Simulation summary

We ran PBEsol ΔSCF on r²SCAN+rVV10 geometries on a C atom (in C2H6In; bonded to 3 H and In; one of 2 alike) of the adsorbed product of the step Si-H* + InMe3 → Si-InMe2* + CH4 on H-terminated Si0.5Ge0.5(100)-(2×1) (one H per dimer atom) (coverage 0.82 per nm²) (remark: its lab check passed, but had no case like this; one random arrangement of the alloy; the product may have lower forms) and found that its core-level C 1s binding energy (from the vacuum level of the adsorbate-free surface, calibrated to one measured line) is 288.21 eV.
We ran PBEsol ΔSCF on r²SCAN+rVV10 geometries on a C atom (in C5H5; bonded to H and 2 C; C-C 1.41 to 1.45 Å; one of 2 alike) of the adsorbed product of the step MgCp2 → Mg(C5H5)* + C5H5* on clean Ge(100)-p(2×2) surface with asymmetric dimers (coverage 0.78 per nm²) (remark: its lab check passed, but had no case like this; the product may have lower forms) and found that its core-level C 1s binding energy (from the vacuum level of the adsorbate-free surface, calibrated to one measured line) is 289.32 eV.